r²SCAN run on AgZr6N4 in Cmcm finished: volume = 15 Å³ per atom
r²SCAN run on Ge3 Hf3 V2 in P6₃/mcm finished: nearest neighbours (V–V) = 2.62 Å, nearest neighbours (Hf–Ge) = 2.68 Å
r²SCAN run on Ag1 Ga2 S4 in P4̄2m finished: magnetisation = 0.029 T, spin polarisation at Fermi level = 1 %
r²SCAN run on Ca2 Cu1 Sn1 in P4/mmm finished: wavelength (dip in reflectance) = 420 nm, reflectance (dip in reflectance) = 42 %
r2SCAN+U run on Mn7 O48 P12 W1 in P1 finished: states at the Fermi level = 0.23 per eV per atom
r²SCAN run on Sr3CaSi8 in R32 finished: quadrupole coupling size (Ca) = 1.67 MHz, highest NQR line (Ca) = 0.359 MHz
r²SCAN run on Ga1 Pd2 Pt5 in Pbam finished: states at Fermi level with spin-orbit coupling = 0.91 per eV per atom
r²SCAN run on ordered W₀.₅Mo₀.₅ in P2₁/m finished: electrons per atom (filled shells, W 5d) = 4.9, band centre from the Fermi level (filled shells, W 5d) = -3.15 eV, electrons per atom (filled shells, Mo 4d) = 5.2, band centre from the Fermi level (filled shells, Mo 4d) = -3.08 eV
r²SCAN run on Ag7 Ga2 Sr3 in R3̄m finished: electrons per atom (filled shells, Ag 4d) = 9.8, band centre from the Fermi level (filled shells, Ag 4d) = -5.07 eV, electrons per atom (filled shells, Ga 4s) = 1.5, band centre from the Fermi level (filled shells, Ga 4s) = -6.20 eV, electrons per atom (filled shells, Ga 4p) = 2.6, band centre from the Fermi level (filled shells, Ga 4p) = -2.90 eV
r2SCAN+rVV10 run on Al1 La5 S4 in I4/m finished: mean Bader charge (La) = 1.51 e, mean Bader charge (Al) = -1.47 e, mean Bader charge (S) = -1.51 e
r²SCAN run on ZrTiSn in I4/mmm finished: field gradient Vzz (Zr) = -4.86 ×10²¹ V/m², field gradient's asymmetry (Zr) = 0.00, quadrupole coupling size (Zr) = 20.7 MHz, highest NQR line (Zr) = 6.21 MHz, field gradient Vzz (Ti) = 0.96 ×10²¹ V/m², field gradient's asymmetry (Ti) = 0.36
r2SCAN+rVV10 shifted to the HSE06 gap run on Al1 Cl3 in C2/m finished: refractive index at long wavelengths = 1.78, electronic permittivity = 3.17, refractive index at 589 nm = 1.80, birefringence at long wavelengths = 0.030, birefringence at 589 nm = 0.033, Abbe number = 52 [expt.: refractive index 1.56 (at 589 nm)]